compound & space group & case & theory & remark & result \\
\hline
hexagonal Re-Ru compound ReRu3 & P63/mmc, hexagonal & (0001) surface, 4.3 Å film & DFT-PBEsol & - & D(E) averaged from about 0.2 eV below to about 0.2 eV above EF 1.198 states/eV per atom \\
LiZrSiP & P4/nmm & - & DFT-PBE & - & D(E) averaged from about 0.2 eV below to about 0.2 eV above EF 0.177 states/eV per atom \\
RuPb2 & P42/mnm & - & PW91 & doubtful & D(E) averaged from about 0.2 eV below to about 0.2 eV above EF 0.359 states/eV per atom \\
In (indium metal) & - & (001)-oriented slab, about 12 Å thick & DFT-PBEsol & - & D(E) averaged from about 0.2 eV below to about 0.2 eV above EF 0.536 states/eV per atom \\
NaCl-type aluminium arsenide & - & - & DFT-PBE & - & D(E) averaged from about 0.2 eV below to about 0.2 eV above EF 0.385 states/eV per atom; mean carrier speed at the Fermi energy 7.378 10⁵ m/s \\
orthorhombic HfWO4 (hafnium tungsten oxide) & Cmmm, orthorhombic & (010) surface, 10.4 Å film & DFT-PBEsol & - & D(E) averaged from about 0.2 eV below to about 0.2 eV above EF 0.662 states/eV per atom \\
monoclinic HfZr5N6 (hafnium zirconium nitride) & C2/m, monoclinic & (010) surface, 14.5 Å film & DFT-r2SCAN & - & D(E) averaged from about 0.2 eV below to about 0.2 eV above EF 0.356 states/eV per atom \\
NiAl (nickel monoaluminide) & - & (110)-oriented slab, about 14 Å thick, with Mg for the outermost Al & DFT-PBE & - & D(E) averaged from about 0.2 eV below to about 0.2 eV above EF 0.447 states/eV per atom \\